{"compound": "Zn3Ni2Sr", "space_group": "P6/mmm, No. 191", "system": "silver replacing nickel (Ag_Ni), 1 in 12", "method": "DFT-PBEsol", "electronic density of states near the Fermi level (within about 0.4 eV) [states/eV per atom]": 0.512}
{"compound": "Ga2CuInO4", "space_group": "P-1, No. 2", "system": "sulfur replacing oxygen (S_O) (site 2 of 4), 1 in 16", "method": "DFT-PBEsol", "remark": "doubtful: it relaxed to a cell whose proportions differ from the given one's by over 8%", "electronic density of states near the Fermi level (within about 0.4 eV) [states/eV per atom]": 0.099}
{"compound": "orthorhombic ruthenium diboride", "system": "indium replacing ruthenium (In_Ru), 1 in 8", "method": "AM05", "remark": "doubtful: it includes the strain energy of another functional's geometry", "substitution energy [eV]": 5.20}
{"compound": "In4Al4N2As5P", "space_group": "Cm", "method": "PET-MAD-S 1.6 (machine-learned potential)", "arithmetic mean of the Voigt and Reuss shear moduli [GPa]": 34.66, "aggregate Young's modulus Y (VRH) [GPa]": 89.91, "maximum zone-centre vibrational frequency of the computational cell [cm-1]": 572.9, "mixing energy relative to In2Al2NAs3 and In2Al2NP3 in the Amm2 structure [meV per atom]": 3.378, "Poisson's ratio νH in the Hill approximation": 0.297, "calculated Vickers hardness (empirical relation) [GPa]": 5.233}